Computed values

| Crystal | Space group | Case | Functional | Remark | Result | experimental value |
|---|---|---|---|---|---|---|
| ThRu$_4$As$_{10}$P$_2$ | C2/m, No. 12 | - | GGA-PBEsol | - | magnetic moment 0.00 Bohr magnetons per atom | - |
| FeRu3Si4 | R3 | - | HSE06 | - | computed direct gap E$_g$^dir 0.65 eV | - |
| Lu$_2$CrTaO$_7$ | Imma, No. 74 | - | r2SCAN+U | - | K$_0$ 201 GPa | - |
| SrGa2P2 | R-3m | - | r²SCAN | - | mass per unit volume 4.29 g/cm3; E$_{compound}$ − E$_{competing}$ phases 12 meV per atom; energy of cohesion 3.64 eV per atom | - |
| PbTe (lead telluride) | P6$_3$/mmc, No. 194 | - | r2SCAN+rVV10 | - | rigidity modulus 24 GPa; modulus of elasticity in tension 61 GPa | PbTe (Fm-3m): Young's modulus 56.9 GPa; PbTe (cubic, Fm-3m): shear modulus 22 GPa (293 K, polycrystal average from single-crystal data) |
| AlTi3Nb2N3 | P4/mmm | (110) surface | r²SCAN | - | specific surface energy 1.71 J/m2 | - |
| Sr4TiTa3O12 | Im-3m | - | r2SCANh | - | average volume per atom 12.8 Å³/atom | - |
| BaSi$_2$O$_5$ (barium disilicate) | Pnma, No. 62 | temperature: 300 | Boltzmann equation in PET-MAD, on a structure that the potential relaxed and DFT didn't | - | off-diagonal share of the lattice thermal conductivity at 300 K in an MLIP-based BTE calculation 13.87 %; proportion of heat-carrying phonon scattering due to 4-phonon interactions at 300 K (Peierls-Boltzmann equation, machine-learning force field) 12.3 %; κ-weighted median phonon MFP (MLIP, BTE, 300 K) 4.1 nm; phonon thermal conductivity along a at 300 K from the BTE with MLIP force constants 1.66 W m-1 K-1; BTE-calculated LTC along the b axis at 300 K using a machine-learning force field (MLFF) 2.73 W m-1 K-1; κ$_L$,c(300 K) from MLIP + phonon BTE 2.79 W m-1 K-1 | - |
| Y$_2$W$_3$O$_{12}$ (yttrium tungstate) | C2/c, No. 15 | - | r2SCAN0 | - | optical dielectric constant 2.94; lowest optical phonon frequency at Γ -25 1/cm; highest phonon frequency at Γ with the non-analytical term correction 1046 1/cm | - |
| Pt$_4$SeS$_3$ | P$\bar{4}$m2, No. 115 | - | r²SCAN | - | average volume per atom 19.4 Å³/atom | - |
| Mn$_2$Co$_4$GeSi | Amm2, No. 38 | - | r²SCAN | - | formation enthalpy -0.32 eV per atom | - |
| LuNbO$_3$ | Ima2, No. 46 | - | r2SCAN with independent particles and HSE06's gap, at 589 nm | - | birefringence at 589 nm (if below the direct band gap) 1.157; real part of the refractive index at 589 nm (provided the direct gap exceeds the photon energy) 2.91 | - |
| Mg$_3$ScTi$_{15}$N$_{20}$ | R3m, No. 160 | - | r²SCAN | - | K$_0$ 264 GPa | - |
| BiIn3Te2 | P-3m1 | - | r2SCAN+rVV10 | - | computed electronic band gap 0.00 eV | - |
| CdSc$_2$O$_4$ | Pnma, No. 62 | - | HSE06, on the structure from r2SCAN | - | high-frequency dielectric constant (HSE06) 4.37 | - |
| Dy$_{10}$Se$_{11}$S$_3$ | P2/m, No. 10 | - | r2SCAN+rVV10 | 4f moments left out | magnetic moment 0.00 Bohr magnetons per atom | - |
| LiVO$_3$ (lithium metavanadate) | P2$_1$, No. 4 | - | r²SCAN | - | mass per unit volume 2.53 g/cm3; E$_{compound}$ − E$_{competing}$ phases 47 meV per atom; energy of cohesion 5.42 eV per atom | LiVO3 (C2/c): density 3.005 g/cm³ (single crystal, Archimedes) |
| ZnCoS$_2$(100) slab | P$\bar{4}$m2, No. 115 | - | GGA-PBEsol | may be polar | specific surface energy 0.66 J/m2 | - |
| SrYAlTiO$_6$(101) slab | Pc, No. 7 | - | r²SCAN | - | specific surface energy 1.50 J/m2 | - |
| BaTe$_2$O$_6$(010) slab | Cmcm, No. 63 | - | r2SCAN+rVV10 | - | specific surface energy 0.89 J/m2 | - |
| NaCa$_2$GdFe$_4$Ti$_8$O$_{24}$ | Pmm2, No. 25 | - | r2SCAN+U, with HSE06's ε∞ | - | highest phonon frequency at Γ with the non-analytical term correction 807 1/cm; maximum principal refractive index n$_{max}$ 2.36 | - |
| wolframite-type manganese molybdate | - | - | r²SCAN | - | rigidity modulus 49 GPa; modulus of elasticity in tension 131 GPa | - |
| CuZn$_2$AlSe$_4$(101) slab | I$\bar{4}$2m, No. 121 | - | r²SCAN | - | specific surface energy 0.51 J/m2 | - |
| K2Mo3ReO12 | Fmmm | - | GGA-PBEsol | - | smallest principal value of the phonon-limited resistivity tensor at 300 K 10.61 micro-ohm cm; electrical resistivity anisotropy ratio (max/min) 1.02; electron-phonon resistivity at 77 K in the Ziman approximation 0.56 micro-ohm cm; phonon-limited temperature coefficient of resistivity α (300 K) 0.513 % per K; electron momentum relaxation time at 300 K (Drude model) 19.0 fs; ħω_p (PBEsol) 4.91 eV | - |